Computed values

Q: What does r²SCAN+rVV10 give for Li7Cu3AlGe4 (P-43m, No. 215)?
A: The energy width ΔE of the transparent range above the lowest plasmon resonance is 0.00 eV, the bandwidth of hyperbolic dispersion is 0.00 eV, the CIELAB chroma is 26, the CIELAB L* is 51, the redness (a*) is 18 and the CIELAB b* is -19.

Task: estimate the DFT (r2SCAN) result for K12WO6 (P21/c, No. 14).
Answer: energy width ΔE of the transparent range above the lowest plasmon resonance 2.11 eV, bandwidth of hyperbolic dispersion 0.16 eV, CIELAB chroma 102, CIELAB L* 73, redness (a*) 23 and CIELAB b* 99

Q: What does DFT (r2SCAN) give for Ag6Mg3Ge4O12 (C2/m, No. 12)?
A: The energy width ΔE of the transparent range above the lowest plasmon resonance is 1.36 eV, the bandwidth of hyperbolic dispersion is 1.76 eV, the CIELAB chroma is 50, the CIELAB L* is 49, the redness (a*) is 46 and the CIELAB b* is 18.

Task: estimate the DFT (r2SCAN) result for CaNd3Te4 (R-3m, No. 166).
Answer: energy width ΔE of the transparent range above the lowest plasmon resonance 0.00 eV, bandwidth of hyperbolic dispersion 0.20 eV, CIELAB chroma 27, CIELAB L* 37, redness (a*) 20 and CIELAB b* -18

Q: What does DFT (r2SCAN) give for Nd7ThB48 (P4/mmm, No. 123)?
A: The energy width ΔE of the transparent range above the lowest plasmon resonance is 0.00 eV, the bandwidth of hyperbolic dispersion is 0.00 eV, the CIELAB chroma is 25, the CIELAB L* is 45, the redness (a*) is 13 and the CIELAB b* is -21.

Q: What does DFT (r2SCAN) give for KTe2 (Immm, No. 71)?
A: The energy width ΔE of the transparent range above the lowest plasmon resonance is 0.22 eV, the bandwidth of hyperbolic dispersion is 3.98 eV, the CIELAB chroma is 0.0, the CIELAB L* is 86, the redness (a*) is 0.00 and the CIELAB b* is 0.0.

Task: estimate the DFT (r2SCAN) result for Sc3ON2 (Immm).
Answer: energy width ΔE of the transparent range above the lowest plasmon resonance 1.13 eV, bandwidth of hyperbolic dispersion 0.00 eV, CIELAB chroma 66, CIELAB L* 48, redness (a*) 62 and CIELAB b* 24

Task: estimate the r²SCAN+rVV10 result for K4Ba3Bi7O21 (P4/mmm, No. 123).
Answer: energy width ΔE of the transparent range above the lowest plasmon resonance 0.34 eV, bandwidth of hyperbolic dispersion 0.00 eV, CIELAB chroma 6, CIELAB L* 39, redness (a*) -4 and CIELAB b* -4

Q: What does DFT (r2SCAN) give for Sr3LaNi4H12 (Im-3m)?
A: The energy width ΔE of the transparent range above the lowest plasmon resonance is 0.00 eV, the bandwidth of hyperbolic dispersion is 0.00 eV, the CIELAB chroma is 7, the CIELAB L* is 62, the redness (a*) is -7 and the CIELAB b* is 1.

Q: What does DFT (r2SCAN) give for Ca3Hf2N4 (P-3m1)?
A: The energy width ΔE of the transparent range above the lowest plasmon resonance is 0.00 eV, the bandwidth of hyperbolic dispersion is 0.06 eV, the CIELAB chroma is 21, the CIELAB L* is 45, the redness (a*) is 0.00 and the CIELAB b* is -21.

Task: estimate the DFT (r2SCAN) result for AlCrZr12N16 (P4/mmm, No. 123).
Answer: energy width ΔE of the transparent range above the lowest plasmon resonance 0.00 eV, bandwidth of hyperbolic dispersion 0.00 eV, CIELAB chroma 17, CIELAB L* 40, redness (a*) 13 and CIELAB b* -12

Task: estimate the DFT (r2SCAN) result for Li4Cu8GeSi3 (Pm-3m, No. 221).
Answer: energy width ΔE of the transparent range above the lowest plasmon resonance 0.00 eV, bandwidth of hyperbolic dispersion 0.00 eV, CIELAB chroma 46, CIELAB L* 57, redness (a*) 41 and CIELAB b* -21

Task: estimate the DFT (r2SCAN) result for Li16Cu32GaGe3Si12 (Im-3m, No. 229).
Answer: energy width ΔE of the transparent range above the lowest plasmon resonance 0.00 eV, bandwidth of hyperbolic dispersion 0.00 eV, CIELAB chroma 52, CIELAB L* 60, redness (a*) 50 and CIELAB b* -14

Q: What does DFT (r2SCAN) give for Na4Bi3 (I4/mmm, No. 139)?
A: The energy width ΔE of the transparent range above the lowest plasmon resonance is 0.00 eV, the bandwidth of hyperbolic dispersion is 0.24 eV, the CIELAB chroma is 4, the CIELAB L* is 88, the redness (a*) is -2 and the CIELAB b* is 3.

Q: What does DFT (r2SCAN) give for CaLuHf2N4 (Imma, No. 74)?
A: The energy width ΔE of the transparent range above the lowest plasmon resonance is 0.94 eV, the bandwidth of hyperbolic dispersion is 0.00 eV, the CIELAB chroma is 30, the CIELAB L* is 32, the redness (a*) is 4 and the CIELAB b* is -30.

Task: estimate the DFT (r2SCAN) result for LiCaO (P4/nmm, No. 129).
Answer: energy width ΔE of the transparent range above the lowest plasmon resonance 0.51 eV, bandwidth of hyperbolic dispersion 1.50 eV, CIELAB chroma 29, CIELAB L* 47, redness (a*) 29 and CIELAB b* 5

Task: estimate the r²SCAN+rVV10 result for CaY3Te3I2 (P3m1, No. 156).
Answer: energy width ΔE of the transparent range above the lowest plasmon resonance 0.00 eV, bandwidth of hyperbolic dispersion 0.50 eV, CIELAB chroma 17, CIELAB L* 34, redness (a*) 15 and CIELAB b* -7

Q: What does DFT (r2SCAN) give for Cs2RbO (P-3m1)?
A: The energy width ΔE of the transparent range above the lowest plasmon resonance is 0.00 eV, the bandwidth of hyperbolic dispersion is 0.73 eV, the CIELAB chroma is 35, the CIELAB L* is 57, the redness (a*) is -9 and the CIELAB b* is 34.

Q: What does DFT (r2SCAN) give for 3R-NbS2 (R3m)?
A: The energy width ΔE of the transparent range above the lowest plasmon resonance is 0.40 eV, the bandwidth of hyperbolic dispersion is 0.36 eV, the CIELAB chroma is 12, the CIELAB L* is 59, the redness (a*) is 1 and the CIELAB b* is -12.

Q: What does DFT (r2SCAN) give for YSc6Se8 (Immm, No. 71)?
A: The energy width ΔE of the transparent range above the lowest plasmon resonance is 0.00 eV, the bandwidth of hyperbolic dispersion is 0.00 eV, the CIELAB chroma is 30, the CIELAB L* is 36, the redness (a*) is 14 and the CIELAB b* is -26.

Q: What does DFT (r2SCAN) give for LiTiO2 (Pmmn)?
A: The energy width ΔE of the transparent range above the lowest plasmon resonance is 0.26 eV, the CIELAB chroma is 37, the CIELAB L* is 71, the redness (a*) is 10, the CIELAB b* is 36 and the lowest principal plasma energy is 0.33 eV.

Q: What does DFT (r2SCAN) give for MgSc3CO3 (Pm-3m, No. 221)?
A: The energy width ΔE of the transparent range above the lowest plasmon resonance is 0.10 eV, the bandwidth of hyperbolic dispersion is 0.00 eV, the CIELAB chroma is 20, the CIELAB L* is 38, the redness (a*) is 2 and the CIELAB b* is -20.

Task: estimate the DFT (r2SCAN) result for Rb4O (I4/mmm, No. 139).
Answer: energy width ΔE of the transparent range above the lowest plasmon resonance 3.15 eV, bandwidth of hyperbolic dispersion 0.00 eV, CIELAB chroma 50, CIELAB L* 62, redness (a*) -6 and CIELAB b* 50

Q: What does DFT (r2SCAN) give for LaNb2O6 (Pmma, No. 51)?
A: The energy width ΔE of the transparent range above the lowest plasmon resonance is 2.45 eV, the bandwidth of hyperbolic dispersion is 0.60 eV, the CIELAB chroma is 12, the CIELAB L* is 32, the redness (a*) is -3 and the CIELAB b* is -12.

Task: estimate the DFT (r2SCAN) result for half-Heusler MgCuSn.
Answer: energy width ΔE of the transparent range above the lowest plasmon resonance 0.02 eV, bandwidth of hyperbolic dispersion 0.00 eV, CIELAB chroma 38, CIELAB L* 55, redness (a*) 22 and CIELAB b* -31

Task: estimate the DFT (r2SCAN) result for Ba2TaNbO6 (Fm-3m, No. 225).
Answer: energy width ΔE of the transparent range above the lowest plasmon resonance 0.00 eV, CIELAB chroma 42, CIELAB L* 40, redness (a*) 36, CIELAB b* 22 and lowest principal plasma energy 1.49 eV

Task: estimate the DFT (r2SCAN) result for CaTa3O6 (Immm, No. 71).
Answer: energy width ΔE of the transparent range above the lowest plasmon resonance 0.00 eV, bandwidth of hyperbolic dispersion 0.27 eV, CIELAB chroma 8, CIELAB L* 50, redness (a*) 2 and CIELAB b* -7

Q: What does DFT (r2SCAN) give for Na4Sn2P2Cl3 (R-3m, No. 166)?
A: The energy width ΔE of the transparent range above the lowest plasmon resonance is 0.40 eV, the bandwidth of hyperbolic dispersion is 0.22 eV, the CIELAB chroma is 2, the CIELAB L* is 59, the redness (a*) is 0.00 and the CIELAB b* is 2.

Task: estimate the DFT (r2SCAN) result for ZnIn5Sn2O12 (I212121, No. 24).
Answer: energy width ΔE of the transparent range above the lowest plasmon resonance 3.00 eV, bandwidth of hyperbolic dispersion 0.00 eV, CIELAB chroma 14, CIELAB L* 25, redness (a*) -4 and CIELAB b* -13

Task: estimate the DFT (r2SCAN) result for TiTa3N4 (Pm-3m, No. 221).
Answer: energy width ΔE of the transparent range above the lowest plasmon resonance 0.00 eV, bandwidth of hyperbolic dispersion 0.00 eV, CIELAB chroma 3, CIELAB L* 96, redness (a*) -1 and CIELAB b* 3

Q: What does DFT (r2SCAN) give for KMo3Se3 (P63/m, No. 176)?
A: The energy width ΔE of the transparent range above the lowest plasmon resonance is 1.14 eV, the bandwidth of hyperbolic dispersion is 0.44 eV, the CIELAB chroma is 4, the CIELAB L* is 68, the redness (a*) is -1 and the CIELAB b* is -4.

Q: What does DFT (r2SCAN) give for Hg4Ni4OF13 (F-43m, No. 216)?
A: The energy width ΔE of the transparent range above the lowest plasmon resonance is 0.12 eV, the bandwidth of hyperbolic dispersion is 0.00 eV, the CIELAB chroma is 5, the CIELAB L* is 33, the redness (a*) is -3 and the CIELAB b* is 4.